Computed values

CaFeP2O7 in P-1 / r2SCAN+U / rms displacement at 298 K (P, a): 0.069 Å / rms displacement at 298 K (P, b): 0.075 Å / rms displacement at 298 K (P, c): 0.079 Å / rms displacement at 298 K (O, a): 0.091 Å / rms displacement at 298 K (O, b): 0.098 Å / rms displacement at 298 K (O, c): 0.103 Å
lanthanum orthotellurate in P212121 / r2SCAN / rms displacement at 298 K (La, a): 0.072 Å / rms displacement at 298 K (La, b): 0.073 Å / rms displacement at 298 K (La, c): 0.072 Å / rms displacement at 298 K (Te, a): 0.060 Å / rms displacement at 298 K (Te, b): 0.064 Å / rms displacement at 298 K (Te, c): 0.064 Å
monoclinic strontium chromate / r2SCAN / rms displacement at 298 K (Sr, a): 0.101 Å / rms displacement at 298 K (Sr, b): 0.095 Å / rms displacement at 298 K (Sr, c): 0.095 Å / rms displacement at 298 K (Cr, a): 0.085 Å / rms displacement at 298 K (Cr, b): 0.086 Å / rms displacement at 298 K (Cr, c): 0.086 Å
AgCrTeF2 in P4/mmm / r2SCAN / rms displacement at 298 K (F, c): 0.140 Å / rms displacement at 298 K (F, perpendicular to c): 0.114 Å
MgZr4O9 in C2/m / r2SCAN / rms displacement at 298 K (O, a): 0.073 Å / rms displacement at 298 K (O, b): 0.074 Å / rms displacement at 298 K (O, c): 0.070 Å
SrMg2(AsO4)2 in P-1 / r2SCAN / rms displacement at 298 K (As, a): 0.065 Å / rms displacement at 298 K (As, b): 0.078 Å / rms displacement at 298 K (As, c): 0.074 Å / rms displacement at 298 K (O, a): 0.092 Å / rms displacement at 298 K (O, b): 0.101 Å / rms displacement at 298 K (O, c): 0.096 Å
TlFeBr3 in Pnma / r2SCAN+U+rVV10 / rms displacement at 298 K (Tl, a): 0.183 Å / rms displacement at 298 K (Tl, b): 0.156 Å / rms displacement at 298 K (Tl, c): 0.162 Å / rms displacement at 298 K (Fe, a): 0.132 Å / rms displacement at 298 K (Fe, b): 0.116 Å / rms displacement at 298 K (Fe, c): 0.129 Å
AgCuIn2S4 in I-42m / r2SCAN / rms displacement at 298 K (Ag, c): 0.186 Å / rms displacement at 298 K (Ag, perpendicular to c): 0.160 Å / rms displacement at 298 K (Cu, c): 0.134 Å / rms displacement at 298 K (Cu, perpendicular to c): 0.144 Å / rms displacement at 298 K (In, c): 0.114 Å / rms displacement at 298 K (In, perpendicular to c): 0.108 Å
NiAs2O4 in P42/mbc / r2SCAN+U / rms displacement at 298 K (Ni, c): 0.067 Å / rms displacement at 298 K (Ni, perpendicular to c): 0.084 Å / rms displacement at 298 K (As, c): 0.083 Å / rms displacement at 298 K (As, perpendicular to c): 0.087 Å / rms displacement at 298 K (O, c): 0.080 Å / rms displacement at 298 K (O, perpendicular to c): 0.109 Å
mullite-type BiMn2O5 / r2SCAN+U / rms displacement at 298 K (Bi, a): 0.074 Å / rms displacement at 298 K (Bi, b): 0.069 Å / rms displacement at 298 K (Bi, c): 0.071 Å / rms displacement at 298 K (Mn, a): 0.068 Å / rms displacement at 298 K (Mn, b): 0.058 Å / rms displacement at 298 K (Mn, c): 0.056 Å
Mg2(SeO3)F2 in Pnma / r2SCAN / rms displacement at 298 K (O, a): 0.095 Å / rms displacement at 298 K (O, b): 0.074 Å / rms displacement at 298 K (O, c): 0.094 Å / rms displacement at 298 K (F, a): 0.076 Å / rms displacement at 298 K (F, b): 0.105 Å / rms displacement at 298 K (F, c): 0.087 Å
Ca2YAgSe4 in P2/m / r2SCAN+rVV10 / rms displacement at 298 K (Ag, a): 0.223 Å / rms displacement at 298 K (Ag, b): 0.200 Å / rms displacement at 298 K (Ag, c): 0.222 Å / rms displacement at 298 K (Ca, a): 0.106 Å / rms displacement at 298 K (Ca, b): 0.098 Å / rms displacement at 298 K (Ca, c): 0.102 Å
BaTiN2 in P4/nmm / r2SCAN / rms displacement at 298 K (Ba, c): 0.092 Å / rms displacement at 298 K (Ba, perpendicular to c): 0.084 Å / rms displacement at 298 K (Ti, c): 0.064 Å / rms displacement at 298 K (Ti, perpendicular to c): 0.063 Å / rms displacement at 298 K (N, c): 0.091 Å / rms displacement at 298 K (N, perpendicular to c): 0.082 Å
Sc5SiS4 in I4/m / r2SCAN / rms displacement at 298 K (Sc, c): 0.083 Å / rms displacement at 298 K (Sc, perpendicular to c): 0.082 Å / rms displacement at 298 K (Si, c): 0.071 Å / rms displacement at 298 K (Si, perpendicular to c): 0.072 Å / rms displacement at 298 K (S, c): 0.075 Å / rms displacement at 298 K (S, perpendicular to c): 0.075 Å
Rb2NaRhCl6 in P-3m1 / r2SCAN+rVV10 / rms displacement at 298 K (Cl, c): 0.179 Å / rms displacement at 298 K (Cl, perpendicular to c): 0.147 Å
ZnRuTeO6 in P42nm / r2SCAN / rms displacement at 298 K (O, c): 0.064 Å / rms displacement at 298 K (O, perpendicular to c): 0.077 Å
MgFeF6 in P-1 / r2SCAN+U / rms displacement at 298 K (F, a): 0.118 Å / rms displacement at 298 K (F, b): 0.123 Å / rms displacement at 298 K (F, c): 0.120 Å
CuHg2AlSe4 in I-4 / r2SCAN+rVV10 / rms displacement at 298 K (Se, c): 0.122 Å / rms displacement at 298 K (Se, perpendicular to c): 0.117 Å
sodium iron double molybdate in C2/c / r2SCAN+U / rms displacement at 298 K (Mo, a): 0.086 Å / rms displacement at 298 K (Mo, b): 0.090 Å / rms displacement at 298 K (Mo, c): 0.106 Å / rms displacement at 298 K (O, a): 0.129 Å / rms displacement at 298 K (O, b): 0.126 Å / rms displacement at 298 K (O, c): 0.136 Å
LaRh2O6 in P-31m / r2SCAN / rms displacement at 298 K (La, c): 0.074 Å / rms displacement at 298 K (La, perpendicular to c): 0.098 Å / rms displacement at 298 K (Rh, c): 0.081 Å / rms displacement at 298 K (Rh, perpendicular to c): 0.067 Å / rms displacement at 298 K (O, c): 0.111 Å / rms displacement at 298 K (O, perpendicular to c): 0.094 Å
BaYF5 in C2/c / r2SCAN / rms displacement at 298 K (F, a): 0.106 Å / rms displacement at 298 K (F, b): 0.110 Å / rms displacement at 298 K (F, c): 0.115 Å
dithorium oxide phosphate in Cmce / r2SCAN / rms displacement at 298 K (O, a): 0.124 Å / rms displacement at 298 K (O, b): 0.113 Å / rms displacement at 298 K (O, c): 0.110 Å
RbCu3S2 in C2/m / r2SCAN / rms displacement at 298 K (Rb, a): 0.132 Å / rms displacement at 298 K (Rb, b): 0.132 Å / rms displacement at 298 K (Rb, c): 0.131 Å / rms displacement at 298 K (Cu, a): 0.142 Å / rms displacement at 298 K (Cu, b): 0.148 Å / rms displacement at 298 K (Cu, c): 0.137 Å
ordered SrBr1.6Cl0.4 in P4/n / r2SCAN+rVV10 / rms displacement at 298 K (Sr, c): 0.123 Å / rms displacement at 298 K (Sr, perpendicular to c): 0.118 Å / rms displacement at 298 K (Br, c): 0.137 Å / rms displacement at 298 K (Br, perpendicular to c): 0.127 Å / rms displacement at 298 K (Cl, c): 0.117 Å / rms displacement at 298 K (Cl, perpendicular to c): 0.120 Å
SrP3 in C2/m / r2SCAN / rms displacement at 298 K (Sr, a): 0.105 Å / rms displacement at 298 K (Sr, b): 0.112 Å / rms displacement at 298 K (Sr, c): 0.105 Å / rms displacement at 298 K (P, a): 0.101 Å / rms displacement at 298 K (P, b): 0.091 Å / rms displacement at 298 K (P, c): 0.100 Å
ScInF6 in R-3 / r2SCAN / rms displacement at 298 K (Sc, c): 0.085 Å / rms displacement at 298 K (Sc, perpendicular to c): 0.089 Å / rms displacement at 298 K (In, c): 0.084 Å / rms displacement at 298 K (In, perpendicular to c): 0.088 Å / rms displacement at 298 K (F, c): 0.136 Å / rms displacement at 298 K (F, perpendicular to c): 0.130 Å
calcium heptafluorotantalate in P21/m / r2SCAN / rms displacement at 298 K (F, a): 0.119 Å / rms displacement at 298 K (F, b): 0.134 Å / rms displacement at 298 K (F, c): 0.119 Å
Rb5CuO2Te in P4/mmm / r2SCAN+rVV10 / rms displacement at 298 K (Rb, c): 0.170 Å / rms displacement at 298 K (Rb, perpendicular to c): 0.164 Å / rms displacement at 298 K (Cu, c): 0.121 Å / rms displacement at 298 K (Cu, perpendicular to c): 0.124 Å / rms displacement at 298 K (O, c): 0.125 Å / rms displacement at 298 K (O, perpendicular to c): 0.145 Å
PdGeSeS2 in C2/m / r2SCAN+rVV10 / rms displacement at 298 K (Pd, a): 0.132 Å / rms displacement at 298 K (Pd, b): 0.084 Å / rms displacement at 298 K (Pd, c): 0.104 Å / rms displacement at 298 K (Ge, a): 0.137 Å / rms displacement at 298 K (Ge, b): 0.086 Å / rms displacement at 298 K (Ge, c): 0.109 Å
LiSiB6 in Cmce / r2SCAN / rms displacement at 298 K (Li, a): 0.190 Å / rms displacement at 298 K (Li, b): 0.115 Å / rms displacement at 298 K (Li, c): 0.085 Å / rms displacement at 298 K (Si, a): 0.054 Å / rms displacement at 298 K (Si, b): 0.054 Å / rms displacement at 298 K (Si, c): 0.052 Å
barium cuprate in Cmcm / r2SCAN / rms displacement at 298 K (Ba, a): 0.094 Å / rms displacement at 298 K (Ba, b): 0.081 Å / rms displacement at 298 K (Ba, c): 0.126 Å / rms displacement at 298 K (Cu, a): 0.083 Å / rms displacement at 298 K (Cu, b): 0.090 Å / rms displacement at 298 K (Cu, c): 0.084 Å
monoclinic barium carbonate / r2SCAN / rms displacement at 298 K (O, a): 0.125 Å / rms displacement at 298 K (O, b): 0.112 Å / rms displacement at 298 K (O, c): 0.136 Å